| formula | case | functional | remark | result |
|---|---|---|---|---|
| a free-standing (011) film of 8 cation layers cut from polar orthorhombic (Pca21) Hf0.5Zr0.5O2 | polar axis c, Hf and Zr in alternate planes, with 1 × (F⁻ added on the positive face and O replaced by F on the negative face) per 37 Å² cell | one-shot HSE06 on r²SCAN+rVV10 orbitals and geometries | not checked against measurements; the bare film is only metastable | per-pair energy of placing charges on the bare film's surfaces by reaction with HF and elimination of H2O (negative means energetically favourable) -3.645 eV; ionization energy shift with respect to the bare film (referenced to the bulk band edge, average of both faces) 1.36 eV |
| a free-standing (011) film of 8 cation layers cut from polar orthorhombic (Pca21) ZrO2 | polar axis c, 1×2 cell, with 3 × (F⁻ added on the positive face and O replaced by F on the negative face) per 76 Å² cell | one-shot HSE06 on r²SCAN+rVV10 orbitals and geometries | not checked against measurements; includes the effect of the field from its faces' net charge; the bare film is only metastable; it may have no barrier to the lower form; only metastable | per-pair energy of placing charges on the bare film's surfaces by reaction with HF and elimination of H2O (negative means energetically favourable) -3.020 eV |
| a free-standing (001) film of 6 cation layers cut from antipolar orthorhombic (Pbca) HfO2 | indexed on a 10.0 × 5.2 × 5.0 Å cell, with 2 HF taken up on each face per 52 Å² cell | r²SCAN+rVV10 | not checked against measurements; the bare film is only metastable | E_ads per HF on the clean slab (negative if exothermic) -2.621 eV |